As2La4SbTe [P2/m, #10] by DFT (PBEsol) -> formation energy from the elements -1.52 eV per atom
Co2Mo3Ru3 [Pmm2, #25] by MACE-MPA-0 (machine-learned potential) -> formation energy from the elements 0.14 eV per atom